Simulation summary

Q: What does r2SCAN+rVV10 on rescaled rev-vdW-DF2 geometries give for Ge in place of one Si atom 1.5 Å below the Si-terminated IrSi(011) surface (axes b < a < c) (remark: the same calculation in rev-vdW-DF2 missed its lab check on pure metals)?
A: The substitution energy of Ge for Si relative to bulk Ge and bulk Si is 0.82 eV and the segregation energy relative to the equivalent site 4.5 Å below the surface (negative if this site is favored) is -0.03 eV.

Task: estimate the rev-vdW-DF2 result for one substitutional boron atom on the molybdenum sublattice 1.7 Å below the hexagonal MoSi2(10-11) surface terminated by silicon (optimized geometry has B off its nominal site) (remark: this method missed its lab check on pure metals; reference state: metastable, as the impurity lies lower away from the site).
Answer: segregation energy relative to the equivalent site 4.6 Å below the surface (negative if this site is favored) -1.94 eV

Task: estimate the rev-vdW-DF2 result for *CH2CO → *CHCO + *H over Ru(10-15).
Answer: transition-state C–H bond length for the bond being broken 1.48 Å, imaginary frequency of the transition state (magnitude, rigid slab) 798 cm⁻¹, q_Bader(ads) at the TS -0.96 e and ZPE difference between transition state and initial state -0.14 eV

Q: What does LAK on r2SCAN geometries give for a Ga atom (neighbours O at 1.85, 1.88 and 1.93 Å; H at 2.05 Å; nearest metal Ga at 3.09 Å; 1.83 Å from the defect) with the most spin in its sphere at an O vacancy holding one H (charge 0; as H on metal; the missing O was bonded to 3 Ga; nearest metals Ga at 1.8 Å, Ga at 2.2 Å, Ga at 2.2 Å, Ga at 3.0 Å and Ga at 3.2 Å) in glassy Ga2O3 (remark: a learned potential made the glass; this form is never the stable one in HSE06)?
A: The l = 0 component of the spin population in the atom's PAW augmentation sphere is 0.210 electrons, the atomic p spin population (PAW sphere) is 0.117 electrons and the on-site d spin population (PAW sphere) is -0.007 electrons.

Task: estimate the r2SCAN+rVV10 result for the 180° domain wall on (110) in tetragonal BaTiO3 (at -2% biaxial strain across the polar axis) (remark: this method missed its lab check).
Answer: wall thickness 2ξ for a tanh profile 3.1 Å

Task: estimate the DD-PBE0 on HSE06 geometries result for the point defect Cr_Si in α-quartz SiO2 (charge +1, spin 1/2, about C2 symmetry, nucleus: Si with 4 O at 1.59 to 1.69 Å, 3.15 Å from the atom with the most spin, mean of 2 alike) (remark: the isotropic part lacks core polarization).
Answer: A_iso(²⁹Si) -10.1 MHz and ²⁹Si anisotropic hyperfine parameter b (with A∥ = a + 2b) -1.08 MHz

Task: estimate the B3LYP-D4/C-PCM with no outer waters result for [In(CH3S)(H2O)5]2+ in water (distorted octahedral, singlet, ligand bound by 1 thiol S; ligand, in any protonation state: methanethiolate).
Answer: length of the O–H bond to the most positive H atom 0.973 Å, ZPE 425.3 kJ/mol and coordination number of indium 6

Q: What does HSE give for W on Mo's site beside O on S's site in free-standing monolayer 2H-MoS2 (remark: not checked against measurements)?
A: The formation energy when neutral (from bcc W, O2 gas, bcc Mo and α-S) is -0.93 eV.

Task: estimate the HSE06-D3(BJ) result for the band of the umbrella of CH3 bonded to Si (2 modes per cell) at the reacting site after the step N-H* + SiMe3Cl → N-SiMe2Cl* + CH4 on β-Si3N4(0001) with 6.0 NH2 and 6.0 NH per nm² (1.5 nm² cell) (remark: not checked against measurements; the product may have lower forms).
Answer: per-cell infrared absorption intensity for light polarized normal to the surface 11 km/mol

Q: What does LAK on r2SCAN geometries give for an O atom (bonded to 1 In, 2 Ga and 1 Zn; 3.61 Å from the defect) at interstitial H (charge -1; as H on metal; nearest metals Zn at 1.7 Å, Ga at 1.7 Å, Ga at 3.1 Å, In at 3.4 Å and In at 3.4 Å) in glassy InGaZnO4 (remark: such values missed their lab check; a learned potential made the glass; usually not the lowest form at this charge; includes a lasting rearrangement of the glass; the sign means little, as η is near 1)?
A: The nuclear quadrupole coupling constant C_Q of ¹⁷O is 0.62 MHz.

Q: What does ωB97M-V/SMD//B3LYP-D4 give for H2O2-mediated oxidation of the Si–Si bond of Si(GeH3)(SiH3)(OH)-SiH3 (a molecular model of SiGe) in water (3 additional explicit water molecules, 1 M etchant, stepwise oxidation) (remark: this method missed its lab check)?
A: The gas-phase electronic component of the free-energy barrier at 25 °C is 5.9 kJ/mol, the implicit solvation term in ΔG‡ (25 °C) is 39.1 kJ/mol, the zero-point vibrational energy (ZPVE) contribution to the Gibbs energy of activation at 25 °C is 2.3 kJ/mol, the thermal enthalpy contribution to the Gibbs free energy of activation at 25 °C is -3.7 kJ/mol and the -TΔS term in the Gibbs free energy barrier at 25 °C is 62.3 kJ/mol.

Task: estimate the scalar-relativistic Hartree-Fock result for an isolated pair of neutral As and Sr atoms (lowest electronic state found, head-on collision, by centre-of-mass energy) (remark: not checked against measurements).
Answer: internuclear separation at closest approach for E = 3000 eV 0.4341 Å

Task: estimate the binary-encounter-Bethe (BEB) theory on Hartree-Fock orbitals with an ωB97M-V threshold result for gaseous BCl2Br (name: bromodichloroborane) (remark: not checked against measurements).
Answer: electron-impact TICS at 12 eV 0.127 Å², electron-impact TICS at 15 eV 1.32 Å², electron-impact TICS at 20 eV 4.07 Å², electron-impact TICS at 30 eV 7.80 Å², electron-impact TICS at 50 eV 10.7 Å² and electron-impact TICS at 70 eV 11.2 Å²

Q: What does ωB97M-V//ωB97X-D3(BJ) give for the gas-phase dissociation Si2⁻ → Si⁻ + Si (parent molecule: disilicon) (remark: not checked against measurements)?
A: The 0 K dissociation energy is 3.94 eV.

Task: estimate the optB88-vdW//rev-vdW-DF2 result for SiHOC(CF3)(CHC(CF3)(O))* on Rh(211) (remark: the same calculation in rev-vdW-DF2 missed its lab check; some starts fell apart, so it may be short-lived).
Answer: E_f vs. H2O(g), CH4(g), SiH4(g), HF(g) and H2(g) 5.54 eV

Q: What does HSE give for H_i defect in an MIM stack, Ru(0001)/a-Al2O3/Ru(0001) (separation of 1.1 Å from the electrode's top atomic plane facing interface 1, areal concentration 10.5×10¹³ cm⁻²) (remark: one site in one model; run without spin; not checked against measurements)?
A: The ΔEf at the gate-electrode Fermi level, H2 molecules as reference is -0.73 eV.

Task: estimate the HSE result for an adatom of C on free-standing monolayer h-BN (remark: such sites, shapes and spins missed their lab check).
Answer: M_tot (spin only, q = +1) 1 μ_B, shortest C–N interatomic distance at charge +1 1.39 Å, Bader charge on C (q = +1) 0.44 e, M_tot (spin only, q = 0) 2 μ_B, shortest C–N interatomic distance at charge 0 1.57 Å and Bader charge on C (q = 0) -0.23 e

Task: estimate the RPBE on rescaled rev-vdW-DF2 geometries result for the Al_Co defect 3.0 Å beneath the Co/Si-terminated (100) surface of CoSi (remark: the same calculation in rev-vdW-DF2 missed its lab check on pure metals).
Answer: segregation energy relative to the equivalent site 4.3 Å below the surface (negative if this site is favored) -0.38 eV

Task: estimate the r2SCAN + defect scattering theory result for off-center Cl on Al's site in Al3Ni [Pnma] (the 8d Al site) (remark: not checked against measurements).
Answer: average residual resistivity per at.% over crystal directions, dilute limit 37.6 μΩ cm per at.%, dρ_0,a/dc (c → 0) 41.6 μΩ cm per at.%, specific residual resistivity along the b axis (dilute limit) 28.9 μΩ cm per at.% and out-of-plane (c-axis) residual resistivity per at.%, dilute limit 42.3 μΩ cm per at.%

Q: What does r2SCAN ΔSCF on r2SCAN+rVV10 geometries give for a surface Al atom (bonded to F and 2 O, and to F of the adsorbate; 1.0 Å below the adsorbate-free surface's top heavy atom) beside intact adsorbed WF6 on a-Al2O3 with F coverage of 7.2 nm⁻² (0.90 nm⁻² coverage) (remark: its lab check passed, but had no case like this; one small patch, and a learned potential made the glass; the surface is metastable, as it has a lower form; its calibration, in a metal, may not carry over; a bond of the surface opens)?
A: The Al 2p3/2 binding energy (referenced to the vacuum level of the adsorbate-free surface, calibrated to one measured line) is 81.29 eV.

Task: estimate the dielectric-dependent range-separated hybrid r2SCAN result for O_ads on free-standing monolayer puckered SnSe (remark: the same atoms are lower as another defect; an unsure charge correction; such values missed their lab check).
Answer: (0/2-) level relative to the valence band maximum 1.24 eV, (0/2-) level's depth below the conduction band minimum 0.95 eV and Fermi-level position of the 0/-2 charge-state transition, with the vacuum level as zero -3.84 eV

Q: What does HSE06 on r2SCAN geometries give for an O atom (bonded to 1 In, 1 Ga and 1 Zn; to 1 In, 1 Ga and 2 Zn without the defect; 3.17 Å from the defect) at an O vacancy holding one H (charge +1; as H on metal; the missing O was bonded to 3 In and 1 Zn; nearest metals Zn at 1.8 Å, In at 2.2 Å, In at 2.4 Å, In at 2.6 Å and In at 3.2 Å) in non-crystalline In–Ga–Zn oxide with [In]:[Ga]:[Zn] = 2:1:2 (remark: such values missed their lab check; a learned potential made the glass)?
A: The nuclear quadrupole coupling constant C_Q of ¹⁷O is -3.92 MHz.

Task: estimate the RPBE//r2SCAN+rVV10 result for the reaction O-H* + Hf(NMe2)4 → O-Hf(NMe2)3* + HNMe2 (first ligand exchange) on Si0.5Ge0.5(100), with OH on each dimer's Si and H on its Ge, on alternate sides of the row (1.22 nm² supercell) (remark: r2SCAN+rVV10 missed its lab check on barriers; no saddle was found; one random arrangement of the alloy).
Answer: energetic span δE, max(Ej − Ei) with state j after state i, desorption included 0.00 eV

Task: estimate the r2SCAN+rVV10//rev-vdW-DF2 result for the bond scission of adsorbed Ta(C2H4)F4 that gives TaF4* and C2H4* on the Al-terminated (110) surface of Al3Ta (remark: this method puts whole depositions too far uphill).
Answer: ΔrE for separately adsorbed species 0.67 eV

Q: What does RPBE give for the Σ13 (510)[001] symmetric tilt grain boundary in rock-salt TiN (remark: not checked against measurements)?
A: The grain boundary energy is 1.634 J m⁻².

Task: estimate the r2SCAN molecular dynamics result for the recoil ejection of SiH from the surface of Si(111), with one H on each top Si atom, then modified (added H: 1.7 per nm²) (recoil: 9.896 eV to whole SiH, direction: outward normal, Si-Si bonds to surface: 3, depth of group's Si below highest atom: 1.50 Å, cell: 1.15 nm², temperature: 0 K, one trajectory).
Answer: peak restoring force on the SiH group 5.11 eV/Å, distance risen by the SiH when the restoring force peaks 1.32 Å, off-normal angle of the SiH trajectory as it gets clear of the surface 6 deg, lateral kinetic energy of SiH as it clears the surface 0.00 eV, internal kinetic energy E_kin,int of SiH on clearing the surface 0.17 eV and kinetic energy of the substrate when the SiH group clears the surface 1.02 eV

Task: estimate the r2SCAN+rVV10 result for a stack of MoS2, MoS2 and WS2 (bottom to top) in AbA BaB CbC stacking (stacking listed bottom to top, anions in uppercase, layers strained to a common in-plane lattice constant) (remark: not checked against measurements).
Answer: VBM at Γ relative to the vacuum level above -5.485 eV, share of the VBM partial charge density in layer 1 from the bottom 15 %, share of the VBM partial charge density in layer 2 from the bottom 54 %, share of the VBM partial charge density in layer 3 from the bottom 31 %, conduction band minimum at K relative to the top vacuum level -4.307 eV and layer 1 contribution to the CBM (layers counted from the bottom) 0.00 %

Q: What does LC-ωPBE-D3(BJ)/SMD//B3LYP-D4 give for the aqueous cleavage of the Si-O bond of Si(OH)2(O⁻)-OSiH3 (a cluster model of SiO2 in an alkali) by acid hydrolysis with H3O⁺ (3 further explicit waters, etchant at 1 mol/L, an alternative to the lowest path found, associative path) (remark: this method missed its lab check)?
A: The largest free energy barrier at 25 °C measured from the reactants or any preceding minimum is 73.0 kJ/mol.

Q: What does ωB97M-V//ωB97X-D3(BJ) give for the gas-phase dissociative ionization e⁻ + Rh(thd)(CO)2 → Rh(thd)(CO)⁺ + CO + 2 e⁻ (thd: 2,2,6,6-tetramethyl-3,5-heptanedionato) (remark: not checked against measurements)?
A: The thermodynamic threshold (T = 0 K) is 9.35 eV.

Task: estimate the HSE result for Se-site Au in free-standing 2H-MoSe2 single layer (remark: a lower bound, as the guest's own compounds aren't counted; not checked against measurements).
Answer: ΔEf, neutral charge state, Mo-rich, Au supplied by fcc Au 1.95 eV and ΔEf, neutral charge state, Se-rich, Au supplied by fcc Au 3.10 eV

Q: What does r2SCAN+rVV10 give for the reaction C2H5* → H* + C2H4(g) (β-hydride elimination; the group's β H atom goes to a surface Ga atom that is two bonds from its site) at two bonded surface atoms (Ga-C2H5 and bare As) on otherwise clean GaAs(111)A-2×2 (1.66 nm² supercell) (remark: not checked against measurements)?
A: The energy of reaction to the separated products is 1.52 eV, the reaction energy to the adsorbed products, before desorption is 1.07 eV and the desorption energy of the volatile product is 0.45 eV.

Q: What does LAK give for tetragonal Mo5Si3 [I4/mcm] (remark: not checked against measurements)?
A: The specific Sharvin conductance, (001) plane is 0.418 ×10¹⁵ S/m², the specific Sharvin conductance, (100) plane is 0.492 ×10¹⁵ S/m², the specific Sharvin conductance, (110) plane is 0.456 ×10¹⁵ S/m², the specific Sharvin conductance, (101) plane is 0.437 ×10¹⁵ S/m², the specific Sharvin conductance, (111) plane is 0.445 ×10¹⁵ S/m² and the ballistic conductance per area, mean over all planes is 0.462 ×10¹⁵ S/m².